Computed values

| formula | system | theory | remark | NQCC C_Q for Ga-71 [MHz] |
|---|---|---|---|---|
| amorphous InGaZnO4 of low density (4.75 g/cm³) | Ga atom (bonded to 4 O; 2.45 Å from the defect) at interstitial H (charge +1; as a hydroxyl; nearest metals Ga at 2.4 Å, In at 2.7 Å, Ga at 3.3 Å, Zn at 3.5 Å and Ga at 3.7 Å) | LAK on r²SCAN geometries | such values missed their lab check; a learned potential made the glass | 10.8 |